{"formula": "MoC", "sg": "#63", "case": "P = 12 GPa", "xc": "HSE06 hybrid DFT", "density of states within about 0.2 eV of the Fermi energy [states/eV per atom]": 0.355, "average Fermi velocity [10⁵ m/s]": 7.557}
{"formula": "CaPd₂Sn", "sg": "#166", "case": "uniaxial [1-100] strain of +4.5%", "xc": "DFT (PBEsol)", "density of states within about 0.2 eV of the Fermi energy [states/eV per atom]": 0.493, "average Fermi velocity [10⁵ m/s]": 6.913, "uniaxial stress (+ tensile, − compressive) [GPa]": 4.250}
{"formula": "CaAu₂AgZn₂", "sg": "#164", "xc": "DFT (PBEsol)", "density of states within about 0.2 eV of the Fermi energy [states/eV per atom]": 0.327, "intraband plasma frequency ωp (isotropic average) [eV]": 6.235, "unscreened plasma energy in the basal plane [eV]": 6.804, "Drude plasma energy ħω_p along the c axis [eV]": 4.902, "orientation-averaged ρλ product [10⁻¹⁶ Ω m²]": 12.19, "ab-plane ρ × λ [10⁻¹⁶ Ω m²]": 10.31}
{"formula": "CaIrMnSi₂", "sg": "#119", "xc": "HSE03", "density of states within about 0.2 eV of the Fermi energy [states/eV per atom]": 0.366, "degree of spin polarisation around EF [%]": 14.22, "maximum site-projected spin moment [μB]": 3.795}
{"formula": "Eu₄SSe₂Te", "sg": "#65", "xc": "TASK", "density of states within about 0.2 eV of the Fermi energy [states/eV per atom]": 1.184, "degree of spin polarisation around EF [%]": 100, "maximum site-projected spin moment [μB]": 6.572}
{"formula": "TiMo₂Al", "sg": "#40", "xc": "HSE06 hybrid DFT", "density of states within about 0.2 eV of the Fermi energy [states/eV per atom]": 0.611}
{"formula": "Cu₃Si", "sg": "#139", "xc": "r2SCAN meta-GGA", "density of states within about 0.2 eV of the Fermi energy [states/eV per atom]": 0.216, "average Fermi velocity [10⁵ m/s]": 9.473, "intraband plasma frequency ωp (isotropic average) [eV]": 7.235, "unscreened plasma energy in the basal plane [eV]": 7.508, "Drude plasma energy ħω_p along the c axis [eV]": 6.655, "orientation-averaged ρλ product [10⁻¹⁶ Ω m²]": 9.257}
{"formula": "Sc₆Ga₂C", "sg": "#225", "case": "using the Sc₆Ga₂O cell parameters", "xc": "BLYP", "remark": "doubtful: the average over energy may be far from the value at the Fermi level itself, and can even change the other way", "density of states within about 0.2 eV of the Fermi energy [states/eV per atom]": 0.770}
{"formula": "Ru2PtNi", "sg": "Cmmm", "case": "+2.4% biaxial strain in the (100) plane, other dimensions held", "xc": "r2SCAN meta-GGA", "density of states within about 0.2 eV of the Fermi energy [states/eV per atom]": 1.504, "average Fermi velocity [10⁵ m/s]": 3.534, "intraband plasma frequency ωp (isotropic average) [eV]": 7.302, "orientation-averaged ρλ product [10⁻¹⁶ Ω m²]": 4.357, "ΔE vs. the undeformed cell [meV atom⁻¹]": 29.08, "average in-plane normal stress (+ tensile, − compressive) [GPa]": 13.50}
{"formula": "CaYPt₂", "sg": "#38", "xc": "BLYP", "density of states within about 0.2 eV of the Fermi energy [states/eV per atom]": 0.457, "average Fermi velocity [10⁵ m/s]": 5.104}
{"formula": "Zn₂Si", "sg": "#225", "case": "(001) biaxial strain, ε = -2%", "xc": "OFR2", "density of states within about 0.2 eV of the Fermi energy [states/eV per atom]": 0.209, "average Fermi velocity [10⁵ m/s]": 9.777, "ΔE vs. the undeformed cell [meV atom⁻¹]": 3.642, "average in-plane normal stress (+ tensile, − compressive) [GPa]": -2.118}
{"formula": "Lu₂PdAg", "sg": "#123", "case": "using the Sc₂PdAg cell parameters", "xc": "WC", "density of states within about 0.2 eV of the Fermi energy [states/eV per atom]": 0.641, "average Fermi velocity [10⁵ m/s]": 5.796}
{"formula": "Zn₂N", "sg": "#58", "case": "using the Co₂N cell parameters", "xc": "revTPSS", "density of states within about 0.2 eV of the Fermi energy [states/eV per atom]": 0.344}
{"formula": "HfRuRhGa", "sg": "F-43m", "xc": "SCAN", "density of states within about 0.2 eV of the Fermi energy [states/eV per atom]": 0.083}
{"formula": "TiAg3", "sg": "P63/mmc", "case": "+2% biaxial strain in the (0001) plane, other dimensions held", "xc": "HSE03", "density of states within about 0.2 eV of the Fermi energy [states/eV per atom]": 0.488, "degree of spin polarisation around EF [%]": 20.11, "maximum site-projected spin moment [μB]": 1.579}
{"formula": "WTiSi₃C₅", "sg": "#156", "case": "-2.4% [11-20] uniaxial strain, lateral dimensions fixed", "xc": "PBEsol+SOC", "remark": "doubtful: the cells may differ in a second way, such as a distortion that only some of them made, so their differences needn't come from the stated change", "density of states within about 0.2 eV of the Fermi energy [states/eV per atom]": 0.247}
{"formula": "Er₂BiTe", "sg": "#166", "case": "P = 1.5 GPa", "xc": "DFT (PBEsol)", "remark": "doubtful", "density of states within about 0.2 eV of the Fermi energy [states/eV per atom]": 3.765}
{"formula": "Ti₄TaCo₅", "sg": "#123", "xc": "r2SCAN meta-GGA", "density of states within about 0.2 eV of the Fermi energy [states/eV per atom]": 0.692, "degree of spin polarisation around EF [%]": 36.58, "maximum site-projected spin moment [μB]": 1.269}
{"formula": "Y₂Pd₂Ge", "sg": "#71", "xc": "r2SCAN meta-GGA", "density of states within about 0.2 eV of the Fermi energy [states/eV per atom]": 0.549, "intraband plasma frequency ωp (isotropic average) [eV]": 3.473, "orientation-averaged ρλ product [10⁻¹⁶ Ω m²]": 19.31}
{"formula": "TiMo₂RuN₄", "sg": "#164", "xc": "DFT (PBEsol)", "density of states within about 0.2 eV of the Fermi energy [states/eV per atom]": 0.633}
{"formula": "NbIr", "sg": "#65", "xc": "HSE12s", "density of states within about 0.2 eV of the Fermi energy [states/eV per atom]": 0.576, "average Fermi velocity [10⁵ m/s]": 4.602}
{"formula": "AlCu", "sg": "#191", "case": "uniaxial [1-100] strain of -1.2%", "xc": "DFT (PBEsol)", "density of states within about 0.2 eV of the Fermi energy [states/eV per atom]": 0.305, "ΔE vs. the undeformed cell [meV atom⁻¹]": 0.773, "uniaxial stress (+ tensile, − compressive) [GPa]": -1.437}
{"formula": "Nb2Ru5Ir", "sg": "Amm2", "case": "on the lattice of V2Ru5Ir", "xc": "r2SCAN+D3(BJ)-ATM", "density of states within about 0.2 eV of the Fermi energy [states/eV per atom]": 1.109}
{"formula": "IrO2", "sg": "P42/mnm", "case": "+2.25% shear strain between [100] and [001]", "xc": "r2SCAN meta-GGA", "density of states within about 0.2 eV of the Fermi energy [states/eV per atom]": 0.480, "ΔE vs. the undeformed cell [meV atom⁻¹]": 1.951, "shear stress τ [GPa]": 2.619}
{"formula": "AuB", "sg": "#129", "xc": "HSEsol", "density of states within about 0.2 eV of the Fermi energy [states/eV per atom]": 0.258, "average Fermi velocity [10⁵ m/s]": 7.479}
{"formula": "Ti₃Pt₂Si", "sg": "#123", "xc": "HSE06 hybrid DFT", "density of states within about 0.2 eV of the Fermi energy [states/eV per atom]": 0.570, "modulus of rigidity (Hill average) [GPa]": 77.68, "VRH-averaged elastic modulus E [GPa]": 205.4, "elastic modulus C11 [GPa]": 310.4, "elastic modulus C12 [GPa]": 122.0, "elastic modulus C13 [GPa]": 132.6}
{"formula": "RuNiCuAl₃", "sg": "#99", "xc": "HSEsol", "density of states within about 0.2 eV of the Fermi energy [states/eV per atom]": 0.268}
{"formula": "HfZr₃C₄", "sg": "#65", "xc": "DFT (PBEsol)", "density of states within about 0.2 eV of the Fermi energy [states/eV per atom]": 0.148}
{"formula": "VMoSi₃Ge", "sg": "#8", "case": "(100) biaxial strain, ε = +4.5%", "xc": "HSE06 hybrid DFT", "density of states within about 0.2 eV of the Fermi energy [states/eV per atom]": 0.306, "ΔE vs. the undeformed cell [meV atom⁻¹]": 66.96, "average in-plane normal stress (+ tensile, − compressive) [GPa]": 16.44}
{"formula": "L12 TiPd₃", "case": "+1.5% biaxial strain parallel to (111), zero out-of-plane strain", "xc": "AM05", "remark": "doubtful: the average over energy may be far from the value at the Fermi level itself, and can even change the other way", "density of states within about 0.2 eV of the Fermi energy [states/eV per atom]": 0.665}
{"formula": "Sc₂SbBi", "sg": "#194", "case": "(0001) biaxial strain, ε = +0.5%", "xc": "DFT (PBEsol)", "density of states within about 0.2 eV of the Fermi energy [states/eV per atom]": 0.237, "ΔE vs. the undeformed cell [meV atom⁻¹]": 0.406, "average in-plane normal stress (+ tensile, − compressive) [GPa]": 0.486}
{"formula": "BaNiSnGe₂", "sg": "#107", "xc": "DFT-LDA", "density of states within about 0.2 eV of the Fermi energy [states/eV per atom]": 0.417}